DFT results

crystal  symmetry  functional  result
delafossite AgFeO2  R-3m  r2SCAN+rVV10  electron density-of-states effective mass 2.18 m0; electron effective mass in the lightest direction 0.63 m0; m*_e along the heaviest axis 4.76 m0; energy separation to the next conduction band at the CBM 0.42 eV; DOS effective mass m_d* for holes 5.29 m0; effective hole mass m_h* along the direction of smallest mass 1.62 m0
BaSnH  Cmcm  DFT-r2SCAN  ρ_el-ph (T = 300 K, lowest-resistivity direction) 33.64 μΩ-cm; resistivity anisotropy ρ_max/ρ_min 5.05; phonon contribution to the resistivity at 77 K (Ziman formula, r2SCAN meta-GGA) 14.69 μΩ-cm; r2SCAN relative temperature coefficient of the electron-phonon resistivity, d(ln ρ)/dT, at 300 K 0.35 % per K; Drude relaxation time at 300 K (r2SCAN) 8.0 fs; r2SCAN plasma frequency 3.06 eV